With r²SCAN+rVV10, we obtain for orthorhombic BaCu2Se2 (001)/orthorhombic YF3 (010) a work of separation of 0.45 J/m², a shortest distance across of 2.64 Å and an interface dipole of -0.58 eV.
With r²SCAN+rVV10, we obtain for a film of Nb (110) on TiSi-ended Ti5Si3 (10−11) a work of separation of 3.94 J/m², a work of adhesion (at most twice the metal's surface energy) of 3.94 J/m², a contact angle of 54 degrees and a spacing of 1.71 Å.